Calculated properties

| crystal | case | functional | remark | core-level Ta 4f7/2 binding-energy shift (relative to the substrate's own line) [eV] |
|---|---|---|---|---|
| bare, distorted (100) surface of cubic TaN | surface Ta atom (bonded to 4 N, and to P of the adsorbate; 0.7 Å below the adsorbate-free surface's top heavy atom; one of 2 alike) beside reacted PCl3 (split into P (on N and Ta) and 3 × Cl (on Ta)), 0.65 nm⁻² coverage | RPBE ΔSCF on r2SCAN+rVV10 geometries | its lab check passed, but had no case like this; the thin slab distorts; the surface is metastable, as it has a lower form; the slab is probably too thin, so it may be 0.4 eV off; other products may be lower | -0.57 |